Intact adsorbed AlMe2Cl on pristine ruthenium (0001) substrate (areal coverage of 0.99 per square nanometer) was studied in r²SCAN on r²SCAN+rVV10 geometries (remark: at best metastable, as a reacted form is lower), where its work function after adsorption equals 4.35 eV.
Within ωB97X-D3(BJ), gaseous Rh(allyl)2⁻ (singlet, anion of: bis(allyl)rhodium) is found to have a zero-point energy E_ZP of 3.788 eV.